MACE-MPA-0 (machine-learned potential) predicts that Mg2SnS4 (Fd-3m) has a bulk modulus of 64 GPa.